Calculated properties

Q: What does optB88-vdW//r2SCAN+rVV10 give for the reaction CoCp(CO)2 → Co(CO)2* + C5H5* (CoCp(CO)2 = dicarbonyl(cyclopentadienyl)cobalt) on amorphous HfO2 with 6.7 OH per nm² (1.19 nm² cell) (remark: r2SCAN+rVV10 missed its lab check on barriers; a lower path may exist; one patch of a glass that a learned potential made; the saddle may be that of another motion)?
A: The activation barrier (from the adsorbed state) is 2.21 eV and the transition-state energy (relative to the separated reactants) is 1.17 eV.

Task: estimate the rev-vdW-DF2//r2SCAN+rVV10 result for the reaction GaMe3 → GaMe2* + Me* (GaMe3 = trimethylgallium) at a full inhibitor layer of butanethiol (bound by BuSH → C4H9S* + ½ H2; 5.6 per nm²) on TiN(100) (clean surface) (A = 1.78 nm² per cell) (remark: not checked against measurements; from a constrained structure, not a true saddle; its electronic state is in doubt; the inhibitors move aside, over an unknown barrier; the reference layer relaxed to a lower form).
Answer: activation barrier (from the adsorbed state) 3.71 eV